PET-OMAD-S (machine-learned potential) run on Cd2HgS3 (space group Imm2, No. 44) finished: V/N = 25 Å³ per atom
optB88-vdW run on AuPt (space group Pmmn, No. 59) finished: V/N = 17 Å³ per atom
SevenNet-l3i5 (machine-learned potential) run on Ca4SeTe3 (space group Cmmm, No. 65) finished: V/N = 31 Å³ per atom
r2SCAN meta-GGA run on SrCaSn2Te4 (space group P2/m, No. 10) finished: V/N = 34 Å³ per atom
rVV10 run on BiP3S6 (space group P21/m) finished: V/N = 23 Å³ per atom
r2SCAN-L run on SnGe3C2 (space group P3m1, No. 156), pressure: 5 GPa finished: V/N = 16 Å³ per atom
HSE06 hybrid DFT run on RuNiZn2 (space group P4/mmm, No. 123) finished: V/N = 13 Å³ per atom
r2SCAN+SOC run on TaVMoRu (space group P4mm, No. 99), +0.5% (100) biaxial strain finished: V/N = 15 Å³ per atom